DFT results

Mg2Pd3Sn2 in No. 160, lithium dopant on a palladium site (site 2 of 3), 1 in every 12 substituted by HSE06 hybrid DFT → average DOS within approximately ±0.4 eV of the Fermi level 0.322 states/eV per atom
Ti2WMoC4(11-20) surface in No. 160, t_film = 4.6 Å by r²SCAN+rVV10+SOC → average DOS within approximately ±0.2 eV of the Fermi level 0.442 states/eV per atom
CaLa2Pt2 in No. 127 by MACE-MPA-0 (machine-learned potential) → Hill-averaged shear modulus G_H 19.59 GPa, Young's modulus (Voigt–Reuss–Hill average) 53.23 GPa, stiffness matrix element C11 77.24 GPa, stiffness matrix element C12 56.89 GPa, stiffness matrix element C13 49.82 GPa, stiffness matrix element C33 99.71 GPa
Sn2PtS6, neutral vacancy on the sulfur sublattice (next to 1 Pt and 2 Sn) in a sheet, 27 atoms per supercell by HSE06 hybrid DFT → distance between the outermost atomic planes 3.170 Å, mean radial displacement of the defect's first coordination shell (positive outward) 0.089 Å, largest host-atom relaxation distance 0.534 Å
LaMnNP in No. 129, hafnium dopant on a lanthanum site, 1 in every 8 substituted by HSE06 hybrid DFT → average DOS within approximately ±0.4 eV of the Fermi level 0.135 states/eV per atom, spin polarisation of the electronic states near the Fermi level 38.27 %, total magnetic moment per cell 15.59 Bohr magnetons, highest spin moment of any atom 2.483 Bohr magnetons
Y3PdAl3Si2, film, in (10-10) orientation,, approximately 12 Å thick, indexed in the ordered unit cell, with La on the outermost Y sites by HSE06 hybrid DFT → average DOS within approximately ±0.2 eV of the Fermi level 0.188 states/eV per atom
Cd5STe2Se2 in No. 8 by PET-MAD-S 1.6 (machine-learned potential) → atomic volume 24.6 Å3/atom
WMo3S2Te6 in No. 25 by r2SCAN meta-GGA → computed max. energy gap near E_F 0.661 eV, computed E_gap (HOMO-LUMO) 0.661 eV
spinel ZnGa2O4 in Fd-3m, Zr substituting for Ga, 1 in 8 by r²SCAN+D3(BJ) → computed max. energy gap near E_F 3.082 eV, computed E_gap (HOMO-LUMO) 0.000 eV
Pb5Se3Te2 in No. 71 by HSE06 hybrid DFT → computed E_g (direct) 0.793 eV
Ba3Sr3La2In8 in I4/mmm by MS1 (remark: doubtful: it includes the strain energy of another functional's geometry) → energy relative to the composition-weighted average of Sr3LaIn4 and Ba3LaIn4 in their P4/mmm forms 2.429 meV/atom
SrCuO2, film, in (100) orientation,, ca. 9 Å thick, outermost copper exchanged for cobalt by r2SCAN meta-GGA → magnetic moment 0.27 μB per atom
Ti2TaFe in P4/mmm, (110) surface, 10.5 Å film by BEEF-vdW (remark: doubtful: it includes the strain energy of another functional's geometry) → γ_surf 2.27 J/m²
RuPt5(101) surface in No. 123, t_film = 8.0 Å by HSE12 (remark: doubtful: it includes the strain energy of another functional's geometry) → γ_surf 2.19 J/m²
SrMg6Ga2 in No. 123, cadmium dopant on a magnesium site (site 1 of 3), 1 in every 24 substituted by DFT (PBEsol) → average DOS within approximately ±0.4 eV of the Fermi level 0.396 states/eV per atom
TaNbCAs in No. 186 by rev-vdW-DF2 → average DOS within approximately ±0.4 eV of the Fermi level 0.337 states/eV per atom
KCaAs in P4/nmm, (100) surface, 10.1 Å film by HSE03 → conduction band minimum below the vacuum level 2.11 eV
Hf2TiGa2(100) surface in No. 127, t_film = 10.4 Å by r²SCAN+D3(BJ)-ATM → workfunction 4.01 eV
MgZn5S5Te in No. 156, neutral zinc self-interstitial, 48-atom cell, μ_i = μ_i(pure element) by HSE06 hybrid DFT (remark: doubtful: it includes the strain energy of another functional's geometry) → E_form 2.22 eV
SrCuW2O8 in P-1, La substituting for Sr, 1 in 4 by revM11 → total magnetic moment per cell 3 Bohr magnetons, highest spin moment of any atom 0.748 Bohr magnetons
Zr2TaMoC4 in R3m by SevenNet-l3i5 (machine-learned potential) (remark: without LO-TO splitting) → highest Γ-point phonon frequency 681 cm⁻¹
AgCuAl2 in No. 156, gallium dopant on an aluminum site (next to 3 Ag and 9 Al), 1 in every 18 substituted by DFT (PBEsol) → average DOS within approximately ±0.4 eV of the Fermi level 0.299 states/eV per atom
Mg2YPd4Al in R-3m, (11-20) surface, 9.0 Å film by HISS → average DOS within approximately ±0.2 eV of the Fermi level 0.356 states/eV per atom
Cu3Au-type CrPt3(111) surface, t_film = 6.7 Å by DFT (PBEsol) → workfunction 5.44 eV
Ba2Bi(100) surface in No. 139, t_film = 5.2 Å by DFT (PBEsol) → workfunction 2.04 eV
L12 PtNi3 by DFT (PBEsol) → atomic volume 11.7 Å3/atom
IrCo4Al5 in No. 65 by PET-OMat-S (machine-learned potential) → frequency of the lowest Γ-point optical mode (negative values denote imaginary frequencies) 86.11 cm⁻¹
SrSbS2I(110) surface in No. 11, t_film = 12.6 Å by r2SCAN meta-GGA → ionization potential 6.17 eV
copper diselenide (CuSe2) in No. 194, (10-10) slab, t_film = 9.8 Å by r2SCAN meta-GGA → γ_surf 0.21 J/m²
Ca2AuO2Br in No. 166 by r2SCAN meta-GGA → lattice parameter a 3.797 Å, cell parameter along the c axis 28.59 Å
In2GaAlAs4 in P3m1, Cd substituting for In (site 1 of 2), 1 in 8 by PBEsol+D3(BJ) (remark: doubtful: it includes the strain energy of another functional's geometry) → ΔE_sub 0.69 eV
Ga2SiSe(110) surface in No. 122, t_film = 10.0 Å by DFT-LDA (remark: doubtful: it includes the strain energy of another functional's geometry) → γ_surf 0.78 J/m²